First-principles data

| Crystal | Symmetry | Method | Result |
|---|---|---|---|
| Pd4Pt4Cd | I4/mmm, #139 | r2SCAN | shear modulus 62 GPa; Young's modulus 170 GPa |
| NaTa2N3 | P-3m1, #164 | r2SCAN | bulk modulus 176 GPa |
| ordered Rb0.5Li0.5Cl | Cmcm, #63 | r2SCAN | density 2.53 g/cm³; energy above competing phases -4 meV/atom; cohesive energy 3.39 eV/atom |
| CeNiGa2 | Cmmm | r2SCAN | volume 18.9 Å³/atom |